Calculated properties

| Formula | Space group | Case | Functional | Remark | Result |
|---|---|---|---|---|---|
| ZrTa2MoS8 | Pmm2 | neutral missing S atom (next to 1 Ta and 2 Zr), 24-atom simulation cell | r²SCAN | doubtful: the cells may be in different spin or electronic states, so their differences needn't come from the stated change | DOS within ~0.4 eV of EF 0.386 states/eV per atom |
| Ba3ScFe2O9 | P-3m1 | - | r2SCAN+rVV10 | - | DOS within ~0.4 eV of EF 0.174 states/eV per atom; spin polarization ratio near the Fermi energy 60.86 %; maximum atom-resolved spin moment 2.967 μ_B |
| Rh2In9 | P21/c | - | GGA-PBEsol | - | DOS within ~0.4 eV of EF 0.344 states/eV per atom |
| Cu3Sn2Bi | P63/mmc | - | HISS | - | DOS within ~0.4 eV of EF 0.334 states/eV per atom |
| ordered Mg0.875Zn0.125 | P3m1 | neutral missing Zn atom, 72-atom simulation cell | vdW-DF2 | - | DOS within ~0.4 eV of EF 0.377 states/eV per atom |
| Pt3Au12Ag | P4/mmm | - | r²SCAN | - | DOS within ~0.4 eV of EF 0.326 states/eV per atom |
| cubic BaMoO3 | - | Te incorporated on the Mo sublattice, dopant: Te, 12.5% | OFR2 | doubtful: the cell's symmetry or starting geometry may have kept it from a lower structure | DOS within ~0.4 eV of EF 0.372 states/eV per atom |
| Sr4Zn | I4/mmm | - | HSE | - | DOS within ~0.4 eV of EF 0.908 states/eV per atom; Voigt–Reuss–Hill shear modulus 9.10 GPa; Young's modulus E in the Hill approximation 22.65 GPa; c11 30.47 GPa; c12 4.13 GPa; c13 9.62 GPa |